## MoMnCoGa in F-43m
r²SCAN results
remark: doubtful
R at 589 nm: 50.61 %
real part of the complex refractive index at 589 nm: 4.418
extinction coefficient at 589 nm: 2.535
real part of the complex refractive index at 193 nm: 1.410
extinction coefficient at 193 nm: 2.316

## BMn₂Ta in Cmcm, #63
LDA results
electronic density of states near the Fermi level (within about 0.4 eV): 0.817 states/eV per atom

## AgAuPt₆ in P4/mmm, #123, 3:3 superlattice
PBEsol results
ΔH_f: 0.04 eV atom⁻¹

## ordered NiZn₀.₅Hg₀.₅Ga in Pmmm, #47, 1:1 superlattice
PBEsol results
R at 589 nm: 39.69 %
real part of the complex refractive index at 589 nm: 2.613
extinction coefficient at 589 nm: 2.068
real part of the complex refractive index at 193 nm: 0.992
extinction coefficient at 193 nm: 1.982